First-principles data

r2SCAN+rVV10 predicts that orthorhombic SrGa2Te4(010) with a tetragonal NbAs(101) overlayer has a minimum distance across the interface d_min of 2.80 Å and a dipole-induced potential shift at the interface of 1.34 eV.

r2SCAN+rVV10 gives rock-salt KF(100) with a rhombohedral PrAlO3(01-12) overlayer a minimum distance across the interface d_min of 2.48 Å.

r2SCAN+rVV10 gives cubic Si(111) with a rhombohedral La2GeI2(0001) overlayer a minimum distance across the interface d_min of 3.45 Å.

r2SCAN+rVV10 gives orthorhombic ScAlN2(100) [wurtzite (11-20)] with an orthorhombic Co2Si(001) overlayer a minimum distance across the interface d_min of 1.82 Å and a dipole-induced potential shift at the interface of 0.327 eV.

r2SCAN+rVV10 gives Fm-3m Ir(110) on Fm-3m Mg2Si(110), fit 2 a minimum distance across the interface d_min of 2.26 Å and a dipole-induced potential shift at the interface of 1.00 eV.

r2SCAN+rVV10 gives rhombohedral NaTmS2(10-14) with a fcc Pt(100) overlayer a minimum distance across the interface d_min of 2.34 Å and a dipole-induced potential shift at the interface of 1.90 eV.

r2SCAN+rVV10 predicts that tetragonal LaCuOSe(102) with a fcc Pd(100) overlayer has a minimum distance across the interface d_min of 2.06 Å and a dipole-induced potential shift at the interface of 1.38 eV.

r2SCAN+rVV10 predicts that Fd-3m La2Hf2O7(110) on Fd-3m C(110) has a minimum distance across the interface d_min of 1.38 Å.

r2SCAN+rVV10 predicts that trigonal GeO2(10-10) with a cubic Ir(111) overlayer, lattice match 2 has a minimum distance across the interface d_min of 1.98 Å.

r2SCAN+rVV10 gives tetragonal CsN3(100) with an α-Al(110) overlayer a minimum distance across the interface d_min of 2.05 Å and a dipole-induced potential shift at the interface of 2.29 eV.

r2SCAN+rVV10 predicts that orthorhombic Sr3P4(100) with a hexagonal SrAg5(10-10) overlayer, lattice match 3 has a minimum distance across the interface d_min of 2.43 Å.

r2SCAN+rVV10 predicts that tetragonal La2O2Te(103) with an α-Al(110) overlayer has a minimum distance across the interface d_min of 1.84 Å and a dipole-induced potential shift at the interface of 1.60 eV.

r2SCAN+rVV10 predicts that cubic PbTe(100) with a fcc Pt(111) overlayer has a minimum distance across the interface d_min of 2.64 Å and a dipole-induced potential shift at the interface of 1.81 eV.

r2SCAN+rVV10 gives cubic TiPtGe(100) with an α-Al(100) overlayer a minimum distance across the interface d_min of 2.43 Å and a dipole-induced potential shift at the interface of 0.0298 eV.

r2SCAN+rVV10 predicts that stannite Cu2CdGeTe4(001) with a face-centered cubic Ag(100) overlayer has a minimum distance across the interface d_min of 2.64 Å and a dipole-induced potential shift at the interface of -0.159 eV.

r2SCAN+rVV10 gives orthorhombic InPO4(010) with a hexagonal Pd2Si(10-10) overlayer a minimum distance across the interface d_min of 1.66 Å and a dipole-induced potential shift at the interface of -1.95 eV.

r2SCAN+rVV10 gives Fd-3m LaRh2(110) on Fm-3m CeO2(110) a minimum distance across the interface d_min of 2.16 Å and a dipole-induced potential shift at the interface of 0.322 eV.

r2SCAN+rVV10 gives cubic SrTe(100) with a hexagonal VP(10-10) overlayer a minimum distance across the interface d_min of 2.86 Å and a dipole-induced potential shift at the interface of 0.938 eV.

r2SCAN+rVV10 gives tetragonal Sr2TiO4(001) with a cubic Ir(110) overlayer, lattice match 2 a minimum distance across the interface d_min of 2.13 Å and a dipole-induced potential shift at the interface of 3.48 eV.

r2SCAN+rVV10 gives cubic ScF3(110) with a monoclinic Ta2Se3(10-1) overlayer a minimum distance across the interface d_min of 2.25 Å and a dipole-induced potential shift at the interface of -1.73 eV.

r2SCAN+rVV10 gives SiO2(100) (I-42d) with a cubic CsBr(110) overlayer a minimum distance across the interface d_min of 2.23 Å.

r2SCAN+rVV10 gives Cmcm ScGe(001) on C2/c Al2Ge2O7(100) a minimum distance across the interface d_min of 2.00 Å and a dipole-induced potential shift at the interface of -1.36 eV.

r2SCAN+rVV10 predicts that cubic Sc4C3(100) with a cubic TaC(100) overlayer has a minimum distance across the interface d_min of 1.98 Å.

r2SCAN+rVV10 gives P-3m1 BaMg2As2(10-11) on F-43m SiC(100), fit 2 a minimum distance across the interface d_min of 2.10 Å and a dipole-induced potential shift at the interface of -2.93 eV.

r2SCAN+rVV10 predicts that tetragonal InGaAs2(112) [zincblende (110)] with a body-centered tetragonal In(101) overlayer has a minimum distance across the interface d_min of 2.70 Å and a dipole-induced potential shift at the interface of -0.693 eV.

r2SCAN+rVV10 gives olivine-type BeAl2O4(010) with a hexagonal WC(10-10) overlayer, lattice match 2 a minimum distance across the interface d_min of 1.47 Å and a dipole-induced potential shift at the interface of 1.27 eV.

r2SCAN+rVV10 gives cubic RbBr(110) with a cubic ScPt3(110) overlayer a minimum distance across the interface d_min of 2.65 Å and a dipole-induced potential shift at the interface of 1.85 eV.

r2SCAN+rVV10 predicts that orthorhombic InVO4(010) with a fcc Pd(100) overlayer, lattice match 2 has a minimum distance across the interface d_min of 2.06 Å and a dipole-induced potential shift at the interface of -1.74 eV.

r2SCAN+rVV10 gives Pnma IrGe(001) on P4/nmm WO3(001) a minimum distance across the interface d_min of 2.03 Å and a dipole-induced potential shift at the interface of -1.81 eV.

r2SCAN+rVV10 predicts that trigonal La2O2Se(0001) with a tetragonal Ti5Se4(110) overlayer has a minimum distance across the interface d_min of 1.93 Å and a dipole-induced potential shift at the interface of 1.19 eV.

r2SCAN+rVV10 gives P63/mmc Nb2AlC(10-10) on Fm-3m LiF(100) a minimum distance across the interface d_min of 2.37 Å and a dipole-induced potential shift at the interface of 1.74 eV.

r2SCAN+rVV10 predicts that tetragonal Cu2ZnSiTe4(001) with a fcc Au(100) overlayer has a minimum distance across the interface d_min of 2.63 Å and a dipole-induced potential shift at the interface of 0.720 eV.